First-principles data

According to PBEsol+DMFT, V2CrIr2CuGa2 (P-4m2) (using the Ti2CrIr2CuGa2 cell parameters) has a long-time d-shell moment in the paramagnet (maximum over sites) of 0.403 μB, a largest unscreened (instantaneous) d-shell local moment of 2.039 μB and a quasiparticle mass renormalisation of 1.282.
At the PBEsol+DMFT level, manganese pyrovanadate (Mn2V2O7) (C2/c) shows a long-time d-shell moment in the paramagnet (maximum over sites) of 4.761 μB and a largest unscreened (instantaneous) d-shell local moment of 4.787 μB.
According to PBEsol+DMFT, CuCr5Se8 (F-43m) (+2.4% biaxial strain in the (001) plane) has a long-time d-shell moment in the paramagnet (maximum over sites) of 3.923 μB and a largest unscreened (instantaneous) d-shell local moment of 4.069 μB.
At the PBEsol+DMFT level, TiW3 (Immm) shows a long-time d-shell moment in the paramagnet (maximum over sites) of 0.100 μB, a largest unscreened (instantaneous) d-shell local moment of 1.585 μB and a quasiparticle mass renormalisation of 1.053.
At the PBEsol+DMFT level, RhPd (I41/amd) (uniaxial strain ε = +1% along [001]) shows a long-time d-shell moment in the paramagnet (maximum over sites) of 0.261 μB, a largest unscreened (instantaneous) d-shell local moment of 1.316 μB and a quasiparticle mass renormalisation of 1.302.
At the PBEsol+DMFT level, Ta2WVS8 (Imm2) shows a long-time d-shell moment in the paramagnet (maximum over sites) of 0.318 μB, a largest unscreened (instantaneous) d-shell local moment of 1.813 μB and a quasiparticle mass renormalisation of 1.090.
At the PBEsol+DMFT level, Hf3VS8 (R-3m) shows a long-time d-shell moment in the paramagnet (maximum over sites) of 0.999 μB, a largest unscreened (instantaneous) d-shell local moment of 1.896 μB and a quasiparticle mass renormalisation of 1.827.
At the PBEsol+DMFT level, L21 MnCo2Sn shows a long-time d-shell moment in the paramagnet (maximum over sites) of 3.569 μB and a largest unscreened (instantaneous) d-shell local moment of 3.716 μB.
At the PBEsol+DMFT level, gamma-CuTi-type TiAg (uniaxial strain ε = -1.6% along [110]) shows a long-time d-shell moment in the paramagnet (maximum over sites) of 0.082 μB, a largest unscreened (instantaneous) d-shell local moment of 1.673 μB and a quasiparticle mass renormalisation of 1.134.
At the PBEsol+DMFT level, CrMoPAs3 (Cm) shows a long-time d-shell moment in the paramagnet (maximum over sites) of 0.417 μB, a largest unscreened (instantaneous) d-shell local moment of 1.995 μB and a quasiparticle mass renormalisation of 1.292.
According to PBEsol+DMFT, Fe2Co3Ni2 (R3m) has a long-time d-shell moment in the paramagnet (maximum over sites) of 1.817 μB and a largest unscreened (instantaneous) d-shell local moment of 2.392 μB.
According to PBEsol+DMFT, Ti2CoPd2Si4 (P-3m1) (uniaxial strain ε = +0.8% along [11-20]) has a long-time d-shell moment in the paramagnet (maximum over sites) of 0.197 μB, a largest unscreened (instantaneous) d-shell local moment of 1.628 μB and a quasiparticle mass renormalisation of 1.153.